{"compound": "Mg₆N₂PSb", "space_group": "P4/mmm", "system": "carriers: electrons", "method": "PBEsol, with HSE06's band energies", "electron mobility from full matrix elements, along the best axis [cm²/(V s)]": 280, "electron mobility in the basal plane, where the crystal is tetragonal, trigonal or hexagonal [cm²/(V s)]": 280, "electron mobility along c, where the crystal is tetragonal, trigonal or hexagonal [cm²/(V s)]": 270, "weighted electron mobility, the mobility times the density-of-states mass to the power 3/2 [cm²/(V s)]": 88, "momentum relaxation time of electrons [fs]": 44, "size of the Seebeck coefficient with 10¹⁸ electrons per cm³, by that model [μV/K]": 410}
{"compound": "InKO₂", "space_group": "P6₃/mmc", "system": "carriers: electrons", "method": "PBEsol, with HSE06's band energies", "electron mobility from full matrix elements, along the best axis [cm²/(V s)]": 180, "electron mobility in the basal plane, where the crystal is tetragonal, trigonal or hexagonal [cm²/(V s)]": 180, "electron mobility along c, where the crystal is tetragonal, trigonal or hexagonal [cm²/(V s)]": 120, "weighted electron mobility, the mobility times the density-of-states mass to the power 3/2 [cm²/(V s)]": 30, "momentum relaxation time of electrons [fs]": 30, "acoustic phonons' share of the electrons' resistance [%]": 0.0}
{"compound": "BaLiP", "space_group": "P6₃/mmc", "system": "carriers: electrons", "method": "PBEsol, with HSE06's band energies", "electron mobility from full matrix elements, along the best axis [cm²/(V s)]": 59, "electron mobility in the basal plane, where the crystal is tetragonal, trigonal or hexagonal [cm²/(V s)]": 59, "electron mobility along c, where the crystal is tetragonal, trigonal or hexagonal [cm²/(V s)]": 41, "weighted electron mobility, the mobility times the density-of-states mass to the power 3/2 [cm²/(V s)]": 75, "momentum relaxation time of electrons [fs]": 13, "size of the Seebeck coefficient with 10¹⁸ electrons per cm³, by that model [μV/K]": 510}
{"compound": "β-GaSe", "space_group": "P6₃/mmc", "system": "carriers: electrons", "method": "PBEsol, with HSE06's band energies", "electron mobility from full matrix elements, along the best axis [cm²/(V s)]": 760, "electron mobility in the basal plane [cm²/(V s)]": 690, "electron mobility along c, where the crystal is tetragonal, trigonal or hexagonal [cm²/(V s)]": 760, "weighted electron mobility, the mobility times the density-of-states mass to the power 3/2 [cm²/(V s)]": 59, "momentum relaxation time of electrons [fs]": 80, "size of the Seebeck coefficient with 10¹⁸ electrons per cm³, by that model [μV/K]": 250}